Calculated properties

formula & space group & method & remark & total energy with respect to the R-3m configuration with 29% unlike-atom pairs [meV atom⁻¹] \\
\hline
Sc4In3N7 & R3m & DFT-LDA & doubtful: it includes the strain energy of another functional's geometry & -0.582 \\